Computed values

trigonal ordered In0.5Ga0.5Se (No. 156), neutral vacant Se site (Vac_Se) (site 1 of 6), relative to the pure elements, supercell of 36 atoms by DFT-LDA (remark: doubtful: it includes the strain energy of another functional's geometry) → ΔEf 3.25 eV
orthorhombic BaPbZr2O6 (No. 38), neutral vacant O site (Vac_O) (6-fold site), relative to the pure elements, supercell of 30 atoms by DFT (PBEsol) → ΔEf 6.36 eV
CoNi3Al4 (Im-3m), neutral Ni-on-Al antisite, 32-atom cell, from the pure elements by DFT (r2SCAN) (remark: doubtful: it includes the strain energy of another functional's geometry) → ΔEf 1.20 eV
hexagonal WMo2TaN4 (No. 187), neutral W-on-Mo antisite (W_Mo), relative to the pure elements, supercell of 32 atoms by DFT-LDA (remark: doubtful: it includes the strain energy of another functional's geometry) → ΔEf 0.47 eV
trigonal In4TeSe2S (No. 156), neutral Se-on-S antisite (Se_S) (site 1 of 2), relative to the pure elements, supercell of 48 atoms by r²SCAN+D4 → ΔEf 0.09 eV
Ti4TaNbRu6 (I4mm), neutral Ta-on-Ti antisite (site 3 of 4), 24-atom cell, from the pure elements by PET-MAD-S 1.6 (machine-learned potential) → ΔEf 1.00 eV
wurtzite zinc oxide (No. 186), neutral H interstitial (H_i), supercell of 36 atoms, under zinc-rich conditions by PET-OMat-S (machine-learned potential) → ΔEf 1.01 eV
cubic Y3AlN4 (No. 215), neutral vacant N site (Vac_N), relative to the pure elements, supercell of 32 atoms by DFT (r2SCAN) → ΔEf 3.31 eV
orthorhombic pentatantalum trisilicide (No. 69), neutral vacant Si site (Vac_Si) (10-fold site), supercell of 32 atoms, under silicon-rich conditions by MACE-MPA-0 (machine-learned potential) → ΔEf 4.23 eV
chalcopyrite-type zinc germanium phosphide, neutral P-on-Ge antisite (P_Ge), relative to the pure elements, supercell of 32 atoms by vdW-DF (remark: doubtful: it includes the strain energy of another functional's geometry) → ΔEf 1.26 eV
trigonal Al4PAs2Sb (No. 156), neutral vacant As site (Vac_As) (site 1 of 2), relative to the pure elements, supercell of 32 atoms by DFT (PBE) → ΔEf 3.46 eV
trigonal Zn6S4SeTe (No. 156), neutral vacant Zn site (Vac_Zn) (site 3 of 6), relative to the pure elements, supercell of 36 atoms by PBE+D3(BJ) (remark: doubtful: it includes the strain energy of another functional's geometry) → ΔEf 2.71 eV
monoclinic PZT 50/50 (No. 6), neutral vacant O site (Vac_O) (next to 2 Zr), relative to the pure elements, supercell of 30 atoms by rSCAN (remark: doubtful: it includes the strain energy of another functional's geometry) → ΔEf 5.62 eV
monoclinic WMo3S4Se4 (No. 6), neutral vacant S site (Vac_S) (site 4 of 4), relative to the pure elements, supercell of 24 atoms by DFT (PBE) (remark: doubtful: it includes the strain energy of another functional's geometry) → ΔEf 2.94 eV
trigonal ordered Mg0.5Zn0.5O (No. 156), neutral Mg-on-Zn antisite (Mg_Zn) (site 1 of 3), relative to the pure elements, supercell of 36 atoms by MACE-MPA-0 (machine-learned potential) → ΔEf -2.42 eV
hexagonal vanadium nitride (No. 194), neutral vacant vanadium site (Va_V) (site 1 of 2), supercell of 32 atoms, under nitrogen-rich conditions by MACE-MPA-0 (machine-learned potential) → ΔEf 0.42 eV